First-principles data

compound  case  functional  remark  result
hydroxylated monoclinic HfO2(-111), with 2.3 terminal OH and 2.3 bridging OH per nm²  reaction Ru(tmm)(CO)3 → Ru(tmm)(CO)2* + CO (Ru(tmm)(CO)3 = tricarbonyl(trimethylenemethane)ruthenium) at a full inhibitor layer of (dimethylamino)trimethylsilane (bound by SiMe3(NMe2) + H* → SiC3H9* + C2H7N; 3.1 per nm²), less one molecule per cell,, 1.31 nm² cell  r2SCAN+rVV10  the reference layer relaxed to a lower form  qB(reacting O, TS) from Bader charge analysis -1.22 e; qB(reacting Ru, TS) from Bader charge analysis 0.92 e; qB(reacting C, TS) from Bader charge analysis 1.12 e
amorphous SiO2 with 4.1 OH/nm²  reaction O-H* + Y(MeCp)3 → O-Y(MeCp)2* + MeCpH (Y(MeCp)3 = tris(methylcyclopentadienyl)yttrium), A = 1.45 nm² per cell  r2SCAN+rVV10  one patch of a glass that a learned potential made; the slab has a lower form  qB(reacting O, TS) from Bader charge analysis -1.51 e; qB(reacting H, TS) from Bader charge analysis 0.44 e; qB(reacting Y, TS) from Bader charge analysis 2.01 e